Simulation summary

## cleavage of one H atom from adsorbed CH3CNCH3 to form CH3NCCH2* and H* on the Sc/Si termination of ScSi(010) (axes chosen so that c < a < b)
rev-vdW-DF2 results
remark: this method missed its lab check; the program warned about an electronic state
transition-state energy relative to the adsorbed reactant: 0.74 eV

## reaction Ta((CH3)3CN)(N(CH3)2)3* → Ta((CH3)3CN)(CH3NCH2)(N(CH3)2)2* + H* on N-terminated ε-TaN(10-11)
RPBE//rev-vdW-DF2 results
transition-state energy relative to the adsorbed reactant: 0.37 eV
energy of the activated complex relative to the reactant in the gas phase: -0.68 eV